DFT results

With RPBE//rev-vdW-DF2, we obtain for the reaction Si2H6* → 2 SiH3* on Si-terminated IrSi(011) (axes b < a < c) precovered with 4.4 PF3 per nm² (cell cross-section 1.57 nm^2) (remark: only an estimate, as no saddle converged; further bonds break past the saddle; the reactant is unbound in this method, so this means little) an activation energy (E<sub>a</sub>) relative to the adsorbed reactant state of 2.17 eV.
With optB86b-vdW on r2SCAN geometries, we obtain for Ir diffusion via vacancies in Pd<sub>2</sub>Si (P-62m) (Pd-substitutional, in a pair with V_Pd, rich limits at Δμ<sub>i</sub> = 0 or zero vacancy formation energy, whichever is reached first, without other compounds) (remark: the same calculation in r2SCAN missed its lab check; diffusion in real samples may be far faster) an activation energy for diffusion including vacancy formation in the palladium-rich limit of 2.87 eV and an activation energy for diffusion including vacancy formation in the silicon-rich limit of 1.86 eV.
Calculations on the gas-phase protolysis SiH(CH3)(NH2)2 + NH3 → SiH(NH2)3 + CH4 with transition-state theory with Eckart tunneling on PBE0-D3(BJ)//ωB97X-D3(BJ) (remark: the same calculation in ωB97M-V missed its lab check on rates) yield a log10 k<sub>HPL</sub> at 100 °C (k in cm³/molecule/s) of -36.1, a log10 k<sub>HPL</sub> at 200 °C (k in cm³/molecule/s) of -31.7, a log10 k<sub>HPL</sub> at 300 °C (k in cm³/molecule/s) of -28.7 and a log10 k<sub>HPL</sub> at 400 °C (k in cm³/molecule/s) of -26.6.
Calculations on a surface Al atom (bonded to 3 N, and to Br of the adsorbate; 1.7 Å below the adsorbate-free surface's top heavy atom) beside reacted HBr (split into Br (on Al) and H (on F)) on AlN(0001) with 0.75 F per top-layer Al atom (at a coverage of 1.00/nm²) with PBEsol ΔSCF on r2SCAN+rVV10 geometries (remark: its lab check passed, but had no case like this; the slab has an unscreened polarization field; the slab's own field lowers the top's lines by roughly 0.55 eV against the substrate's; its calibration, in a metal, may not carry over; other products may be lower) yield an Al 2p3/2 core-level binding energy (CLBE, from the surface's pre-adsorption vacuum level, aligned to one measured peak) of 80.12 eV.
With RPBE//rev-vdW-DF2, we obtain for the reaction C2H4* + O* → CH2CH* + OH* on Rh(100) (remark: not checked against measurements) a ΔE<sub>r</sub> (each adsorbed species calculated separately) of -0.15 eV.
With rev-vdW-DF2//r2SCAN+rVV10, we obtain for the etch step *InCl2 + HCl(g) → *InCl2-Cl + H (on 1 O) (HCl splitting its H-Cl bond; once the site has reacted with 2 HCl) on bare C-type (bixbyite) In<sub>2</sub>O<sub>3</sub>(111) (supercell cross-section 1.78 nm²) (remark: not checked against measurements; other bonds change too; the product isn't quite the equation's; the reference surface relaxed to a lower form) an energy barrier for the reverse reaction of 0.66 eV.
With r2SCAN+rVV10 on rev-vdW-DF2 geometries, we obtain for an ordered monolayer of the phosphonic acid C11H26NO3P (R-PO(OH)2 → RPO3H* + ½ H2, R = 11-aminoundecyl) on bare (111)-oriented aluminum surface (coverage 4.84 molecules nm⁻², 1 per surface cell) (remark: not checked against measurements) a bare-substrate work function of 4.21 eV.
Calculations on the reaction Ge-H* + WF6 → Ge-F* + WHF5 (ligand's swap with surface hydrogen) on Ge(100)-(2×1) with H-Ge-Ge-H surface dimers (periodic surface cell, 1.28 nm²) with transition-state theory on rev-vdW-DF2//r2SCAN+rVV10 (remark: not checked against measurements; a higher saddle may lie on the way; the products lie above the transition state) yield a log10 of the rate constant in s⁻¹ from the adsorbed state at 300 °C of 2.9 and a log10 of the rate constant in s⁻¹ from the adsorbed state at 400 °C of 4.2.